{"compound": "O vacancy with added H near the amorphous Al2O3/amorphous InGa3Zn2O8 interface", "system": "4.9 Å into the a-InGa3Zn2O8 from interface 1", "method": "HISS", "remark": "one site in one model; not checked against measurements", "binding energy (positive if bound) relative to a free H atom (charge +1 before and after) [eV]": 3.03, "binding energy (positive if bound) relative to a free H atom (Fermi level at the CBM of amorphous InGa3Zn2O8) [eV]": 2.53}
{"compound": "pristine C54 TiSi2(001)", "system": "surface Ti atom (bonded to 8 Si, and to As of the adsorbate; level with the adsorbate-free surface's top heavy atom) beside intact adsorbed AsH3, 0.64 nm⁻² coverage", "method": "r2SCAN on r2SCAN+rVV10 geometries", "remark": "the thin slab distorts; the surface is metastable, as it has a lower form; at best metastable, as a reacted form is lower", "Bader charge of Ti (ground state) [e]": 1.24, "Bader charge of Ti (with the core hole, counting its charge) [e]": 0.82}
{"compound": "pristine copper (111) substrate", "system": "C atom (bonded to 2 H and 2 C; one of 2 alike) of intact adsorbed BuNH2, 1.14 nm⁻² coverage", "method": "PBEsol ΔSCF on r2SCAN+rVV10 geometries", "remark": "not checked against measurements; the hole is probably overscreened in this small cell", "core-level C 1s binding-energy shift (relative to C bonded to 2 H and 2 C in gaseous BuNH2, 1.52 and 1.52 Å from its heavy neighbours, after adding the adsorbate-free surface's work function) [eV]": -0.68}
{"compound": "interstitial H in amorphous In-Ga oxide (In:Ga = 1:5)", "system": "charge -1, as a hydroxyl whose O is bonded to Ga at 2.02 Å, Ga at 2.03 Å, with the next O 1.9 Å from H", "method": "r²SCAN", "remark": "a learned potential made the glass; this method's wavenumbers just missed their lab check", "harmonic O-H stretch wavenumber [cm-1]": 3586, "O-H bond length [Å]": 0.973, "Bader charge of H [e]": 0.59}
{"compound": "amorphous-state AlF3", "system": "reaction AlBr2* + F* → Al vacancy + AlFBr2(g) at a top Al atom (originally bonded to 5 F), surface unit cell of 1.39 nm²", "method": "HSE06-D3(BJ)//r2SCAN+rVV10", "remark": "not checked against measurements; one site of one small amorphous model", "desorption energy of the etch product [eV]": 3.65}
{"compound": "the aqueous equilibrium C4H8NO4⁺ ⇌ C4H7NO4 + H⁺", "system": "ligand, in any protonation state: iminodiacetate", "method": "r2SCAN-D4/SMD//B3LYP-D4 with 12 explicit outer waters", "remark": "the method's mean absolute error on like measurements is 2.0 log units", "pKa at 25 °C": -0.5}
{"compound": "alpha-Ga2O3", "system": "Si replacing Ga (Si(Ga)), net charge +1 e", "method": "HSE06", "distance from Si to O (the 3 nearest O) [Å]": 1.77, "stretching force constant between Si and O (the 3 nearest O) [eV/Å²]": 6.3, "distance from Si to O (the 4th to 6th nearest O) [Å]": 1.89, "stretching force constant between Si and O (the 4th to 6th nearest O) [eV/Å²]": 0.2}
{"compound": "amorphous mixed oxide of indium, gallium and zinc in the atomic proportions 2:3:1", "system": "O atom (bonded to 2 In and 2 Ga; 3.81 Å from the defect) at an O vacancy holding one H (charge -1; as H on metal; the missing O was bonded to 2 In and 1 Ga; nearest metals Ga at 1.8 Å, In at 2.2 Å, In at 2.2 Å, Ga at 3.4 Å and In at 3.5 Å)", "method": "r²SCAN", "remark": "not checked against measurements; a learned potential made the glass; it may ionize in a larger cell; metals trap two of the electrons, and in HSE06 such forms are almost never as stable as charge +1; includes a lasting rearrangement of the glass; without the cell's charged background, about 0.2 eV higher per unit of positive charge; with the core hole its sign may differ", "initial-state O 1s binding-energy shift (relative to its element's mean in the defect-free film) [eV]": 0.30, "initial-state O 1s binding-energy shift (relative to the same atom without the defect) [eV]": 0.08}
{"compound": "interstitial H at the coincidence interface of C54 TiSi2(001) with Ru(0001)", "system": "interfacial solute concentration 1 atom per 0.79 nm², surface meshes matched 1:3, azimuthal rotation 29.9°, epitaxial strains in Ru of 2% and 1.4%, Miller indices for a < b < c", "method": "PBEsol", "remark": "not checked against measurements; an idealized interface, with no sites tried inside the Ru", "segregation energy from an interstitial site in bulk TiSi2 (negative if bound) (most stable site) [eV]": -0.09}
{"compound": "single gas-phase pair of neutral O and Os atoms", "system": "lowest-lying state found, unrestricted orbitals", "method": "scalar-relativistic r2SCAN", "expectation value of S² (0.2 Å apart)": 2.02, "expectation value of S² (0.25 Å apart)": 2.02, "expectation value of S² (0.3 Å apart)": 2.04, "expectation value of S² (0.35 Å apart)": 2.03, "expectation value of S² (0.4 Å apart)": 2.02, "expectation value of S² (0.45 Å apart)": 2.02}
{"compound": "an isolated pair of neutral Ne and Hf atoms", "system": "lowest electronic state found, spin-unrestricted", "method": "scalar-relativistic CCSD(T)", "remark": "unlike r2SCAN's", "net number of unpaired spins (1.6 Å apart)": 2}
{"compound": "an isolated pair of neutral B and Co atoms", "system": "lowest electronic state found", "method": "scalar-relativistic r2SCAN", "highest occupied orbital energy (0.8 Å apart) [eV]": -4.16, "highest occupied orbital energy (0.9 Å apart) [eV]": -3.93, "highest occupied orbital energy (1 Å apart) [eV]": -3.50, "highest occupied orbital energy (1.1 Å apart) [eV]": -3.29, "highest occupied orbital energy (1.2 Å apart) [eV]": -3.19, "highest occupied orbital energy (1.3 Å apart) [eV]": -4.60}
{"compound": "GeH4 adsorbed on amorphous Al2O3 with 7.2 F per nm²", "system": "coverage 0.90 per nm², intact", "method": "HSE06-D3//r2SCAN+rVV10", "remark": "not checked against measurements; one small patch, and a learned potential made the glass; the surface is metastable, as it has a lower form", "adsorption energy (negative if bound) [eV]": -0.54}
{"compound": "Hf(NH2)(g) dissociating to Hf(g) and NH2(g)", "method": "CCSD(T)//ωB97X-D3(BJ)", "remark": "not checked against measurements; an atom's spin-orbit lowering may be too small", "bond dissociation energy at 0 K [eV]": 4.45}
{"compound": "underdense amorphous InGaZnO4 of density 5.53 g/cm³", "system": "In atom (bonded to 6 O at 2.05 to 2.35 Å), no defects, quench #5", "method": "r²SCAN", "remark": "such values missed their lab check, which had only other elements; a learned potential made the glass", "quadrupole coupling C_Q of ¹¹⁵In [MHz]": -149, "field-gradient asymmetry η": 0.55}
{"compound": "amorphous mixed oxide of indium, gallium and zinc in the atomic proportions 3:1:2", "system": "O atom (bonded to 2 In and 2 Zn at 1.96 to 2.26 Å), no defects, quench #4", "method": "LAK on r2SCAN geometries", "remark": "such values missed their lab check; a learned potential made the glass", "quadrupole coupling C_Q of ¹⁷O [MHz]": -2.64}